Computed values

A (100) slab of AcHO2 (space group #4) (17.0 Å thick film) was studied in rMGGAC, where its EA equals 0.8 eV.